## Ti2CoNiSi2 in Pmn21
MACE-MPA-0 (machine-learned potential) results
volume: 13.2 Å³ per atom

## orthorhombic NbMoIr₂Si₂ in Pmc2₁, no. 26
DFT-r2SCAN results
net magnetic moment: 0.14 μB per atom

## cubic PdSe₂ in Pa-3, no. 205, (0 1 0) surface, thickness t = 9.4 Å
DFT (LDA) results
remark: doubtful: it includes the strain energy of another functional's geometry
surface energy: 0.60 J/m²

## triclinic CuV₂O₆, (1 0 0) surface, thickness t = 13.3 Å
r2SCAN+D3(BJ) results
remark: doubtful: it includes the strain energy of another functional's geometry
surface energy: 0.86 J/m²

## tetragonal BaSrBiCl in P4/mmm, no. 123, (1 1 0) surface, thickness t = 13.2 Å
DFT-PBE results
remark: doubtful: it includes the strain energy of another functional's geometry
surface energy: 0.19 J/m²

## β-AuSe, neutral V_Se, Se-rich limit, 36-atom supercell
PBE+D3(BJ) results
formation energy: 1.72 eV

## RhAl, thin (110)-oriented layer, ≈8 Å thick, Al → Fe substitution at the outermost Al sites
DFT (LDA) results
net magnetic moment: 0.95 μB per atom

## Si2CSn in Pmn21
DFT-PBE results
bulk modulus: 100 GPa

## rhombohedral LiMg₂Mn₃O₈ in R3m, no. 160
WC results
net magnetic moment: 0.57 μB per atom

## orthorhombic Na₂MnCl₄ in Pbam, no. 55, (0 1 0) surface, thickness t = 12.0 Å
revPBE results
remark: doubtful: it includes the strain energy of another functional's geometry
surface energy: 0.23 J/m²

## tetragonal Co₂HfSi₂ in I4/mmm, no. 139, (1 0 0) surface, thickness t = 3.7 Å
DFT-PBE results
surface energy: 2.46 J/m²

## keatite (SiO₂), (0 0 1) surface, thickness t = 9.1 Å
PBE0@PBE results
calculated band gap: 5.88 eV
experiment: bulk SiO2 (phase not stated): band gap 9.0 eV (300 K)

## rhombohedral Y₂O₃ in R-3c, no. 167, Hg_Y, substituted fraction x = 1/12
DFT-PBE results
net spin moment of the cell: 1 μB
largest spin moment on one atom: 0.116 μB

## ordered Ga₀.₅Al₀.₅N, thin (11-20)-oriented layer, ≈8 Å thick, Ga → In substitution at the outermost Ga sites
HSE06@PBE results
calculated smallest direct gap: 2.428 eV

## argutite (GeO₂), Ga_Ge, substituted fraction x = 1/8
DFT-PBEsol results
lattice constant a: 4.445 Å
lattice constant c: 2.897 Å
mean distance from the doped site to its 6 nearest neighbours: 1.952 Å
change in volume per atom: 1.211 %

## hexagonal RhCo in P-6m2, no. 187, (11-20) surface, thickness t = 6.6 Å
revPBE results
net magnetic moment: 1.40 μB per atom

## orthorhombic ordered Mg₀.₅Zn₀.₅Te in Pmc2₁, no. 26, (1 1 0) surface, thickness t = 3.9 Å
DFT-PBE results
mean distance to the nearest neighbour: 2.643 Å
distance between the film's outermost nuclei: 2.007 Å
shortest distance between two atoms: 2.607 Å

## cubic LiPd₂Cu in Fm-3m, no. 225, Fe_Pd, substituted fraction x = 1/16
r2SCAN+rVV10 results
density of states within about 0.4 eV of the Fermi level: 0.403 states/eV per atom
spin polarisation near the Fermi level: -22.14 %
net spin moment of the cell: 3.904 μB
largest spin moment on one atom: 3.391 μB

## Sc2O2Se in I4/mmm, neutral Sc vacancy, 45-atom cell
DFT-PBEsol results
remark: doubtful
net spin moment of the cell: 0.062 μB
largest spin moment on one atom: 0.012 μB

## cubic BeTe in F-43m, no. 216, (1 1 0) surface, thickness t = 17.8 Å
DFT-PBE results
remark: doubtful: it includes the strain energy of another functional's geometry
surface energy: 0.41 J/m²

## anatase-type ZrO₂ in I4₁/amd, no. 141, (0 0 1) surface, thickness t = 5.3 Å
optB88-vdW results
surface energy: 1.35 J/m²
experiment: ZrO2 (monoclinic, P21/c): mean surface energy 1.9 J/m² (surface enthalpy, derived from experimental data)

## rock-salt SnSe in Fm-3m, (110) surface, 14.9 Å film
DFT-PBE results
remark: doubtful: it includes the strain energy of another functional's geometry
surface energy: 0.40 J/m²

## Na3Cl2I in P-3m1, S substituting for I, under +2.4% of biaxial strain in the (0001) plane (on the ordered crystal's own axes), 1 in 4
PW91 results
remark: doubtful
net spin moment of the cell: 1 μB

## FeB-type LaSi
PBE+D4 results
density of states within about 0.4 eV of the Fermi level: 0.758 states/eV per atom